DFT results

| Crystal | Symmetry | System | Method | Remark | Result |
|---|---|---|---|---|---|
| monoclinic FePd8Cu2 | C2/m, no. 12 | +2% biaxial strain in the (001) plane | PBEsol | - | density of electronic states g(E) within roughly 0.4 eV on either side of the Fermi level 1.027 states/eV per atom; spin polarization near the Fermi level -17.33 %; largest atomic spin magnetic moment 3.370 Bohr magnetons; E_strain 9.519 meV/atom; average in-plane stress (tensile positive) 5.263 GPa |
| cubic Laves phase YCo2 | - | +0.8% biaxial strain in the (111) plane | PBEsol+DMFT | - | largest lasting magnetic moment of any d shell in the paramagnetic regime 0.357 Bohr magnetons; largest instantaneous d-shell moment m_inst 1.489 Bohr magnetons; mass enhancement factor 1.641 |
| monoclinic C2N2O6Se2 | C2/c, no. 15 | on the lattice of C2N2O6S2 | MN15 | - | calculated VBM–CBM gap 6.94 eV |
| tetragonal Cr5Au3 | P4/mmm, no. 123 | - | MACE-MPA-0 (machine-learned potential) | - | cell volume per atom 15.8 Å³ per atom |
| Ga6As3Sb2Bi | C2/m | - | BEEF-vdW | - | calculated VBM–CBM gap 0.00 eV |
| NaCuHgSiS4 | I-4 | - | r2SCAN | - | mh* (harmonic average over directions) 1.757 m0 |
| trigonal CoNiV2Sb4 | P-3m1, no. 164 | - | PBEsol | - | density of electronic states g(E) within roughly 0.2 eV on either side of the Fermi level 0.762 states/eV per atom |
| tetragonal CaCrRh2 | P4/mmm, no. 123 | - | SevenNet-l3i5 (machine-learned potential) | - | cell volume per atom 16.6 Å³ per atom |
| tetragonal LiIn2AsS2 | I-4m2, no. 119 | - | mBEEF | - | formation energy per atom -0.83 eV/atom |
| Ru4Co2MnNi | Amm2 | - | PBEsol | - | calculated VBM–CBM gap 0.00 eV |
| Ag3Hg2F7 | I4/mmm | at 16 GPa | HSE06 | - | calculated VBM–CBM gap 1.33 eV |
| Zn2STe | R3m | - | r2SCAN | - | a 4.073 Å; length of lattice vector c 60.04 Å; mass density 5.032 g/cm³; mean nearest-neighbour distance 2.430 Å |
| hexagonal TiMo2TaS8 | P-6m2, no. 187 | - | r2SCAN | - | density of electronic states g(E) within roughly 0.4 eV on either side of the Fermi level 0.294 states/eV per atom |
| monoclinic NbWTe4 | Cm, no. 8 | - | rev-vdW-DF2 | - | cell volume per atom 25.8 Å³ per atom |
| rhombohedral HgCdSTe | R3m, no. 160 | +2% biaxial strain in the (0001) plane, other dimensions held | SG4 | - | E_strain 6.788 meV/atom; average in-plane stress (tensile positive) 1.879 GPa |
| Ga5Al3N8 | Amm2 | - | PBEsol | - | formation energy per atom -0.95 eV/atom |
| orthorhombic MoRuCoAl | Pmmm, no. 47 | on the lattice of TaRuCoAl | PBEsol | - | magnetization M 0.41 μB/atom |
| trigonal ScGaN2 | P3m1, no. 156 | at 6 GPa | GW (G0W0 from PBE) | - | calculated Eg^dir 3.353 eV |
| cubic Ba3SrPo4 | Pm-3m, no. 221 | - | PBEsol | - | polycrystalline shear modulus in the Voigt-Reuss-Hill approximation 16.46 GPa; modulus of elasticity (Hill average) 41.63 GPa; stiffness matrix element C11 72.38 GPa; stiffness matrix element C12 7.99 GPa; stiffness matrix element C44 10.14 GPa |
| orthorhombic V6MnCo | Amm2, no. 38 | - | r2SCAN | - | formation energy per atom -0.08 eV/atom |
| Pt2SSe3 | - | sheet | HSE03 | doubtful | ionization potential 6.39 eV |
| cubic Cu7In | Fm-3m, no. 225 | - | optB88-vdW | doubtful: it includes the strain energy of another functional's geometry | formation energy per atom 0.07 eV/atom |
| In3BP2As2 | Cmm2 | - | r2SCAN+D4 | - | mh* (harmonic average over directions) 0.428 m0 |
| Rb2TiClBr5 | I4mm | - | HSE06 | - | cell volume per atom 33.2 Å³ per atom |